Relaxed structures from a DFT study of the reaction Al(CH3)2Cl* → Al(CH3)Cl* + CH3* on Al-terminated θ-CuAl2(001) precovered with 2.2 dmap per nm²

They can include metastable forms and reference structures, such as a clean host or a free molecule. Learned potentials proposed many of the starting structures, and made any amorphous part.

A slab (Al80C20Cu30H48N4O4), relaxed in rev-vdW-DF2 with the first 60 atoms held:
186
Lattice="13.5152 0 0 0 13.5152 0 0 0 27.5" pbc="T T F"
Al 2.275 0.068 6
Al 5.474 0.428 6
Al 13.447 2.275 6
Al 3.131 2.635 6
Al 7.681 2.771 6
Al 10.88 3.131 6
Al 5.338 4.978 6
Al 8.537 5.338 6
Al 13.087 5.474 6
Al 2.771 5.834 6
Al 10.744 7.681 6
Al 0.428 8.041 6
Al 4.978 8.177 6
Al 8.177 8.537 6
Al 2.635 10.384 6
Al 5.834 10.744 6
Al 10.384 10.88 6
Al 0.068 11.24 6
Al 8.041 13.087 6
Al 11.24 13.447 6
Cu 0 0 7.218
Cu 9.461 1.352 7.218
Cu 5.406 2.703 7.218
Cu 1.352 4.055 7.218
Cu 10.812 5.406 7.218
Cu 6.758 6.758 7.218
Cu 2.703 8.109 7.218
Cu 12.164 9.461 7.218
Cu 8.109 10.812 7.218
Cu 4.055 12.164 7.218
Al 3.987 0.924 8.435
Al 7.186 1.284 8.435
Al 11.736 1.419 8.435
Al 1.419 1.779 8.435
Al 9.393 3.627 8.435
Al 12.591 3.987 8.435
Al 3.627 4.122 8.435
Al 6.826 4.482 8.435
Al 1.284 6.33 8.435
Al 4.482 6.69 8.435
Al 9.033 6.826 8.435
Al 12.232 7.186 8.435
Al 6.69 9.033 8.435
Al 9.889 9.393 8.435
Al 0.924 9.529 8.435
Al 4.122 9.889 8.435
Al 12.096 11.736 8.435
Al 1.779 12.096 8.435
Al 6.33 12.232 8.435
Al 9.529 12.591 8.435
Cu 0 0 9.653
Cu 9.461 1.352 9.653
Cu 5.406 2.703 9.653
Cu 1.352 4.055 9.653
Cu 10.812 5.406 9.653
Cu 6.758 6.758 9.653
Cu 2.703 8.109 9.653
Cu 12.164 9.461 9.653
Cu 8.109 10.812 9.653
Cu 4.055 12.164 9.653
Al 2.303 0.127 10.726
Al 0.393 7.96 10.701
Al 11.211 13.403 10.716
Al 5.515 0.407 10.756
Al 13.463 2.288 10.849
Al 3.16 2.636 10.821
Al 7.685 2.775 10.819
Al 10.933 3.145 10.793
Al 5.359 4.966 10.812
Al 8.518 5.311 10.781
Al 13.08 5.401 10.83
Al 2.819 5.792 10.778
Al 10.696 7.7 10.772
Al 5.013 8.178 10.785
Al 8.129 8.567 10.838
Al 2.55 10.399 10.778
Al 5.854 10.712 10.76
Al 10.357 10.905 10.784
Al 0.046 11.266 10.866
Al 8.074 13.095 10.905
Cu 13.507 0.01 12.146
Cu 9.481 1.425 12.068
Cu 5.464 2.668 12.131
Cu 2.751 8.125 12.109
Cu 12.164 9.558 12.127
Cu 4.016 12.108 12.076
Cu 1.354 4.023 12.188
Cu 10.897 5.367 12.165
Cu 6.761 6.813 12.164
Cu 8.097 10.833 12.222
Al 4.33 9.821 12.824
Al 11.742 1.514 12.894
Al 1.698 1.667 13.022
Al 9.26 3.718 13.009
Al 1.267 6.402 12.951
Al 4.441 6.509 12.994
Al 9.106 6.824 12.979
Al 12.291 7.265 13.003
Al 9.932 9.337 13.025
Al 0.91 9.453 13.001
Al 11.729 11.912 12.999
Al 1.807 12.157 12.998
Al 6.257 12.314 12.964
Al 4.23 0.808 13.217
Al 7.237 1.251 13.198
Al 3.658 4.02 13.168
Al 6.776 4.519 13.153
Al 9.293 12.855 13.423
Al 12.793 4.42 13.509
Al 7.209 8.866 13.539
O 12.229 2.712 14.249
O 5.47 9.37 14.237
O 1.374 10.806 14.283
O 8.18 0.351 14.706
H 13.301 11.741 15.238
H 3.044 9.499 15.441
H 13.249 9.216 15.501
C 0.69 11.161 15.517
H 11.845 0.352 15.566
H 9.351 1.774 15.641
H 6.958 2.446 15.568
C 5.191 9.401 15.648
H 0.04 0.829 15.714
C 12.179 2.493 15.67
N 12.963 4.828 15.708
H 0.439 6.694 15.744
H 3.675 7.848 15.658
N 7.579 8.801 15.739
H 9.047 10.316 15.722
H 10.832 4.859 15.77
H 1.518 5.269 15.786
H 11.62 6.448 15.769
H 9.513 7.961 15.803
H 7.384 10.923 15.776
H 1.901 12.941 15.828
C 8.562 1.039 15.909
H 8.18 6.78 15.905
C 12.534 1.066 16.046
H 11.15 2.717 16.011
H 0.669 3.159 16.028
C 3.796 8.899 15.969
H 5.289 10.451 15.99
H 6.007 7.465 16.072
C 11.688 5.424 16.166
C 0.568 5.684 16.156
C 8.519 7.775 16.231
C 0.265 9.876 16.232
C 8.053 10.14 16.157
C 13.157 3.478 16.28
C 6.241 8.519 16.299
H 11.527 11.241 16.305
C 7.312 1.778 16.396
C 1.608 12.024 16.367
H 9.919 12.982 16.523
H 6.523 1.023 16.555
H 1.17 9.341 16.558
H 11.085 9.539 16.59
H 2.527 11.475 16.625
H 8.133 4.329 16.652
C 9.09 0.057 16.94
C 11.579 10.429 17.044
H 12.464 0.932 17.138
H 3.613 8.979 17.053
H 8.286 12.884 17.248
H 9.429 3.261 17.273
H 11.647 5.448 17.272
H 0.588 5.729 17.262
H 8.57 7.806 17.337
H 8.112 10.199 17.261
H 1.094 12.305 17.297
H 13.054 3.505 17.382
H 5.716 3.731 17.362
H 6.242 8.654 17.398
N 12.959 10.144 17.409
C 8.418 3.64 17.481
N 7.479 2.535 17.633
H 9.443 0.589 17.836
H 11.008 10.73 17.936
H 12.589 8.102 17.956
C 6.186 3.029 18.09
H 5.497 2.184 18.238
H 8.459 4.214 18.42
C 13.012 9.05 18.365
H 0.538 8.861 18.665
H 6.307 3.553 19.049
H 12.435 9.315 19.263
